Simulation summary

optB88-vdW//rev-vdW-DF2 predicts that dissociation of adsorbed COH into CO* and H* on Si-terminated C54 TiSi<sub>2</sub>(111) (remark: not checked against measurements) has a reaction energy (each species adsorbed separately) of -1.15 eV.